Computed values

Rh2AgCu3 in P4/mmm | SOGGA11 | formation enthalpy: 0.12 eV/atom